DFT results

crystal	space group	theory	density [g/cm³]	mean distance to the nearest neighbour [Å]	lattice constant a [Å]	lattice constant c [Å]	mean distance from the Cs site to its 9 nearest neighbours [Å]
NiCsP3O9	No. 146	GGA-PBE	3.077	1.680	10.34	7.493	3.187